Within rev-vdW-DF2, the (100) surface of LaScP [I4/mmm] (6.3 Å film) is found to have a work function of 3.16 eV. The (100) surface of CaPtAuAl2 [P4/nmm] (4.3 Å film) was studied in PBEsol, where its work function equals 3.30 eV. The (100) surface of Sn<sub>2</sub>La<sub>4</sub>O [I4/mmm] (slab thickness = 9.6 Å) was studied in HSE12s, where its work function equals 2.79 eV. Within r2SCAN, a (010) film of La5FeAg2 (about 12 Å thick (on the ordered crystal's own axes), with Ce for the outermost La) is found to have a work function of 3.11 eV. Te at the Se position (next to 1 Nb and 2 Zr) in a sheet of NbZr<sub>2</sub>Se<sub>6</sub> (1-in-18 replacement) was studied in MS0, where its work function equals 5.09 eV. The (110) surface of Al<sub>3</sub>Ti<sub>2</sub> [P4/m] (slab thickness = 8.9 Å) was studied in r2SCAN, where its work function equals 3.76 eV. Within r2SCAN, a thin (0001)-oriented layer of RhIr<sub>3</sub> (≈11 Å thick, Ir → Zn substitution at the outermost Ir sites) is found to have a work function of 4.74 eV. Within optPBE-vdW, a thin (001)-oriented layer of Ni<sub>5</sub>Pt<sub>6</sub>Mo (thickness ≈ 11 Å, indexed as {110} in the underlying tetragonal cell) is found to have a work function of 5.36 eV. Within MS-B86bl, the (10-11) surface of GaAg<sub>3</sub>Au<sub>3</sub> [P6<sub>3</sub>/m] (slab thickness = 7.6 Å) is found to have a work function of 4.48 eV. A thin (100)-oriented layer of AlGa<sub>3</sub>Ba (≈11 Å thick, Al → Mg substitution at the outermost Al sites) was studied in HISS, where its work function equals 3.31 eV. The (100) surface of GaPd<sub>7</sub>As<sub>2</sub> [I4/mmm] (slab thickness = 5.9 Å) was studied in PBEsol, where its work function equals 4.60 eV. Within r²SCAN+SOC, the (100) surface of NbSi2C3 [Imm2] (9.4 Å film) is found to have a work function of 4.13 eV. The (100) surface of Ru<sub>2</sub>LaGeSi [I4mm] (slab thickness = 4.2 Å) was studied in HSE12, where its work function equals 4.04 eV. Within optB88-vdW, the (100) surface of LaIr2Al2 [P4/nmm] (8.5 Å film) is found to have a work function of 4.18 eV. Within PBEsol+SOC, the (100) surface of Fe5Ir [Cmmm] (4.0 Å film) is found to have a work function of 4.90 eV. Within LDA, a 2D slab of Nb<sub>2</sub>Se<sub>3</sub> [P3m1] (layer number N = 1) (remark: doubtful) is found to have a work function of 5.40 eV.